- antipolar o-Hf<sub>0.5</sub>Zr<sub>0.5</sub>O<sub>2</sub> (Pbca) with 6.25% Yb cation substitution compensated by 1.56% vacancies on the O sublattice, stress-free, one quasi-random Hf15Zr15Yb2O63 cell: r²SCAN+rVV10 effective coordination number of O 3.4, mean bond length of O 2.141 Å
- polar o-Hf<sub>0.5</sub>Zr<sub>0.5</sub>O<sub>2</sub> with 3.12% of the cations replaced by Ge, stress-free, one quasi-random Zr16Hf15GeO64 cell: r²SCAN+rVV10 effective coordination number of O 3.3, mean bond length of O 2.125 Å
- P42/nmc ZrO<sub>2</sub> containing 6.25 cation% Al, 3.12 cation% Ce and compensating vacancies on 1.56% of O sites, stress-free, one quasi-random Zr29Al2CeO63 cell: r²SCAN+rVV10 effective coordination number of O 3.1, mean bond length of O 2.116 Å
- monoclinic (P21/c) Hf0.5Zr0.5O2 with Sm on 18.8% of the cation sites and compensating vacancies on 4.69% of the O sites, stress-free, one quasi-random Hf13Zr13Sm6O61 cell: r²SCAN+rVV10 effective coordination number of O 3.3, mean bond length of O 2.150 Å
- monoclinic (P21/c) HfO2 with Lu on 6.25% of the cation sites and Nb on 6.25% of the cation sites, stress-free, one quasi-random Hf28Lu2Nb2O64 cell: r²SCAN+rVV10 effective coordination number of O 3.4, mean bond length of O 2.124 Å
- polar Pca2₁ phase of ZrO<sub>2</sub> with 6.25 cat.% Sc and 6.25 cat.% V, stress-free, one quasi-random Zr28Sc2V2O64 cell: r²SCAN+rVV10 effective coordination number of O 3.1, mean bond length of O 2.101 Å
- magnesium-doped tetragonal Hf<sub>0.5</sub>Zr<sub>0.5</sub>O<sub>2</sub> (space group P42/nmc) with Mg on 3.12% of its cation sites and compensating vacancies on 1.56% of its O sites, clamped to the polar phase's (111) plane at +3% biaxial strain, in its own lowest orientation, one quasi-random Zr16Hf15MgO63 cell: r²SCAN+rVV10 (remark: the tetragonal cell is distorted, and is tetragonal only on average) effective coordination number of O 3.3, mean bond length of O 2.136 Å
- orthorhombic antipolar HfO<sub>2</sub> (space group No. 61, Pbca) containing lanthanum on 12.5% and niobium on 12.5% of its cation sites, stress-free, one quasi-random Hf24La4Nb4O64 cell: r²SCAN+rVV10 effective coordination number of O 3.2, mean bond length of O 2.134 Å